Calculated properties

Compound, Symmetry, System, Method, Result
Ti₂LaNaO₆, "Pmm2, #25", -, DFT (LDA), unit cell dimension a 3.818 Å; unit cell dimension b 7.737 Å; c-axis lattice parameter 3.819 Å; density 5.205 g/cm^3; average nearest-neighbor distance ⟨dNN⟩ 2.058 Å; shortest O–X distance (X in the first shell) 1.864 Å
Al₂CoCu, "P4/mmm, #123", -, DFT-PBEsol, ΔHf -0.42 eV/atom
KScBr4, Cmmm, +1.5% shear strain between [001] and [100], PBE0, calculated bandgap 4.52 eV
Pd₂CoRuSi₈, "P4mm, #99", under biaxial strain of -3% in the (001) plane, DFT-PBEsol, unit cell dimension a 3.732 Å; c-axis lattice parameter 12.40 Å; density 5.745 g/cm^3; average nearest-neighbor distance ⟨dNN⟩ 2.382 Å; shortest Si–X distance (X in the first shell) 2.264 Å; maximum first-shell Si–neighbour separation r_max 3.098 Å